Calculated properties

We ran r2SCAN on monoclinic Ti6CO2N3 [C2/m] and found that its N(EF) is 0.45 per eV per atom.
We ran r2SCAN on orthorhombic La3Mg4Zn4 [Immm] and found that its N(EF) is 0.77 per eV per atom.
When Co2RhIr2 [P-3m1] is calculated with r2SCAN, the N(EF) is 0.99 per eV per atom.
When monoclinic Mg3Ga7 [C2/m] is calculated with r2SCAN, the N(EF) is 0.33 per eV per atom.
We ran r2SCAN on orthorhombic Cu6SnGe [Pmm2] and found that its N(EF) is 0.25 per eV per atom.
When tetragonal Ca2Rh4GeSb3 [P-4m2] is calculated with r2SCAN, the N(EF) is 0.46 per eV per atom.
We ran r2SCAN on monoclinic CaNiAl3 [P21/m] and found that its N(EF) is 0.42 per eV per atom.
When orthorhombic AgNiPdO4 [Imma] is calculated with r2SCAN+U, the N(EF) is 0.16 per eV per atom.
When hexagonal DyAuGe [P63mc] is calculated with r2SCAN, the N(EF) is 0.12 per eV per atom.
We ran r2SCAN on Gd4B3C4 [P2/m] and found that its N(EF) is 0.16 per eV per atom.
When orthorhombic TiZn5 [Immm] is calculated with r2SCAN, the N(EF) is 0.46 per eV per atom.
When monoclinic Zr4Au2In5 [P2/m] is calculated with r2SCAN, the N(EF) is 0.50 per eV per atom.
When monoclinic RhSe4 [P21/c] is calculated with r2SCAN+rVV10, the N(EF) is 0.49 per eV per atom.
We ran r2SCAN on monoclinic Y2W2C3 [C2/m] and found that its N(EF) is 0.36 per eV per atom.
We ran r2SCAN+rVV10 on monoclinic AgBi2GeTe4 [P2/m] and found that its N(EF) is 0.56 per eV per atom.
We ran r2SCAN on monoclinic Ti4Mo2Al3 [C2/m] and found that its N(EF) is 0.82 per eV per atom.
When orthorhombic Ca3Pd2Zn3 [Cmcm] is calculated with r2SCAN, the N(EF) is 0.47 per eV per atom.
When trigonal Ba3InZr2O9 [P-3m1] is calculated with r2SCAN, the N(EF) is 0.49 per eV per atom.
We ran r2SCAN on tetragonal Zr2TaGa2 [P4/mbm] and found that its N(EF) is 0.69 per eV per atom.
We ran r2SCAN on orthorhombic BaCo2Ga2 [Fddd] and found that its N(EF) is 0.20 per eV per atom.
We ran r2SCAN+rVV10 on triclinic Ag2SbTe5 [P-1] and found that its N(EF) is 0.31 per eV per atom.
We ran r2SCAN on orthorhombic Li7Ge2 [Cmmm] and found that its N(EF) is 0.11 per eV per atom.
When tetragonal Sc4CO2N [I4/mmm] is calculated with r2SCAN, the N(EF) is 0.18 per eV per atom.
We ran r2SCAN on hexagonal Ca2YCu9 [P63/mmc] and found that its N(EF) is 0.45 per eV per atom.
When SrPt2Al5 [Immm] is calculated with r2SCAN, the N(EF) is 0.28 per eV per atom.
We ran r2SCAN on trigonal YScNi2Ga2 [P-3m1] and found that its N(EF) is 0.64 per eV per atom.
When orthorhombic Sr3Ag3Al8 [Immm] is calculated with r2SCAN, the N(EF) is 0.33 per eV per atom.
We ran r2SCAN on tetragonal Ba2Pt4AgGe3 [P-4m2] and found that its N(EF) is 0.50 per eV per atom.
We ran r2SCAN on Pd4PtBi [C2/m] and found that its N(EF) is 0.52 per eV per atom.
We ran r2SCAN on orthorhombic V3Ge5 [Pnna] and found that its N(EF) is 0.41 per eV per atom.
We ran r2SCAN on orthorhombic MgAu5Zn6 [Immm] and found that its N(EF) is 0.22 per eV per atom.
When cubic TiW2Cr [F-43m] is calculated with r2SCAN, the N(EF) is 0.88 per eV per atom.